Calculated properties

r2SCAN run on LiScTiO4 (P4_122), V(O)⁰, O-rich conditions finished: ΔEf = 6.65 eV
r2SCAN run on SrCu7O12 (Im-3), neutral O vacancy, O-rich finished: ΔEf = 0.42 eV
r2SCAN+rVV10 run on La3AgSb2Te2 (I2_12_12_1), V(Ag)⁰, Ag-rich conditions finished: ΔEf = -0.09 eV
r2SCAN+rVV10 run on Sr4GeTe2 (I-42d), V(Te)⁰, Te-rich conditions finished: ΔEf = 4.47 eV
r2SCAN+rVV10 run on Li5GaAs2S (I-4m2), V(S)⁰, S-rich conditions finished: ΔEf = 5.07 eV
r2SCAN+U run on α-cobalt pyrophosphate, V(O)⁰, O-rich conditions finished: ΔEf = 4.38 eV
r2SCAN run on MgMo6Se8 (P-1), V(Se)⁰, Se-rich conditions finished: ΔEf = 2.82 eV
r2SCAN run on Sc2HfSiO4(AsO4)2 (Imma), V(O)⁰, O-rich conditions finished: ΔEf = 1.99 eV
PBEsol run on Hf3NiAu2Al2Sn (Imm2), V(Ni)⁰, Ni-rich conditions finished: ΔEf = 2.84 eV
r2SCAN run on K2ZnSb(SH)S3 (P-1), V(Zn)⁰, Zn-rich conditions finished: ΔEf = 3.12 eV
r2SCAN run on TiSnB2O3N2 (P312), neutral N vacancy, N-rich finished: ΔEf = 8.10 eV
r2SCAN+rVV10 run on NaSr4GaAs2Te3 (C2/c), V(Te)⁰, Te-rich conditions finished: ΔEf = 4.51 eV
r2SCAN+rVV10 run on Ba2HgSe2 (P4/nmm), V(Se)⁰, Se-rich conditions finished: ΔEf = 3.27 eV
PBEsol run on KScZr2N4 (R-3m), neutral N vacancy, N-rich finished: ΔEf = 3.18 eV
r2SCAN run on orthorhombic LaInO3 (Pnma), neutral O vacancy, O-rich finished: ΔEf = 4.96 eV
r2SCAN run on KSr7Ir4Ta4O24 (R3), V(O)⁰, O-rich conditions finished: ΔEf = 4.29 eV
r2SCAN run on Zn3Ga3O8 (R-3m), V(O)⁰, O-rich conditions finished: ΔEf = 0.70 eV
r2SCAN+rVV10 run on K12Hg2BiTe5 (R-3m), V(Te)⁰, Te-rich conditions finished: ΔEf = 3.86 eV
r2SCAN run on PdAl2 (Im-3m), V(Pd)⁰, Pd-rich conditions finished: ΔEf = 0.10 eV
r2SCAN run on Bi3PdGe2O11 (Pnnn), V(O)⁰, O-rich conditions finished: ΔEf = 0.12 eV
r2SCAN run on SrIr2BeB (C2/c), V(Sr)⁰, Sr-rich conditions finished: ΔEf = 4.37 eV
r2SCAN run on Ca2PtTiSi2O10 (Pc), neutral O vacancy, O-rich finished: ΔEf = 2.11 eV
r2SCAN run on Sr4W3S7 (Fm-3m), V(S)⁰, S-rich conditions finished: ΔEf = 4.07 eV
r2SCAN run on Li4Ag11Al (I4/mmm), V(Li)⁰, Li-rich conditions finished: ΔEf = 1.26 eV
r2SCAN run on YIr3B (Pm-3m), neutral Y vacancy, Y-rich finished: ΔEf = 4.42 eV
r2SCAN run on Hf2ZrN (P6_3/mmc), V(N)⁰, N-rich conditions finished: ΔEf = 3.60 eV
r2SCAN run on Ti2Ge2N (P6_3/mmc), V(Ge)⁰, Ge-rich conditions finished: ΔEf = 0.45 eV
r2SCAN run on Cu2HgSnSe3S (Cm), V(Se)⁰, Se-rich conditions finished: ΔEf = 1.49 eV
r2SCAN run on LiLa3Mg2Ag3As6 (P31m), neutral La vacancy, La-rich finished: ΔEf = 6.71 eV
r2SCAN run on V3Ga2N2 (P-6m2), Vac(Ga)⁰, Ga-rich conditions finished: ΔEf = 1.88 eV
r2SCAN run on CuZn3Zr4N8 (Cm), V(N)⁰, N-rich conditions finished: ΔEf = -0.43 eV
r2SCAN run on germanium disulfide (GeS2) (I-42d), V(Ge)⁰, Ge-rich conditions finished: ΔEf = 3.37 eV